Simulation summary

Ag3I2Cl (#156)
functional: r²SCAN+rVV10
formation energy: -0.34 eV per atom

K4Na2BiAs (#187)
functional: r²SCAN+rVV10
volume: 35.2 Å³ per atom